Calculations on interphase-boundary diffusion of Si along coincidence-matched Mo(110)/Ti-terminated TiN(111) (matched at 14:13 surface cells, rotated by 0.8°, TiN strained by 0.2% and -2.7%) with RPBE (remark: the same calculation in r2SCAN missed its lab check; an idealized interface; may depend on the cell's width) yield an activation energy in the easiest direction minus the bulk's of -0.21 eV and an activation energy in the easiest direction minus the bulk's, plus the segregation energy of -0.63 eV.
Calculations on Si diffusion along the Σ17 (530)[001] symmetric tilt grain boundary in bcc W with DFT (r2SCAN) (remark: this method missed its lab check; may depend on the cell's width) yield an activation energy in the easiest direction minus the bulk's of -3.06 eV and an activation energy in the easiest direction minus the bulk's, plus the segregation energy of -4.38 eV.
Calculations on W self-diffusion along the coherent interface of W(001) with TiN(001) (matched at 1:1 surface cells, rotated by 0°, TiN strained by 5.9% and 5.9%) with DFT-PBEsol (remark: the same calculation in r2SCAN missed its lab check; an idealized interface; the path in the bulk is nearly flat, and its top is unsure) yield an activation energy in the easiest direction minus the bulk's of 0.39 eV.
Calculations on O diffusion along the coincidence interface of Mo(110) with N-terminated wurtzite AlN(000-1) (matched at 6:5 surface cells, rotated by 19.5°, AlN strained by 1.4% and -0.6%) with RPBE (remark: the same calculation in r2SCAN missed its lab check; an idealized interface; the path in the bulk is nearly flat, and its top is unsure) yield an activation energy in the easiest direction minus the bulk's of 2.06 eV and an activation energy in the easiest direction minus the bulk's, plus the segregation energy of -0.36 eV.